DFT (PBEsol) run on FePtPd₃Ni₃ intermetallic in Pmm2, #25 finished: V/N = 12.8 Å³/atom
MS-PBEl run on Ga₄Al₄AsPSb₆ in Cm, #8, under an applied pressure of 6 GPa finished: density of electronic states g(E) within roughly 0.4 eV on either side of the Fermi level = 0.040 states/eV per atom